Calculated properties

Calculations on N at an interstitial site (N_{i}) in monoclinic hafnium(IV) oxide (overall spin moment 0 μB when the defect charge is +1, 1 μB when it is 0, metastable arrangement when it is 0) with r²SCAN (remark: the host also self-traps holes; such energies were too low in their lab check) yield a vertical emission energy if radiative (hole capture at charge 0) of 0.35 eV.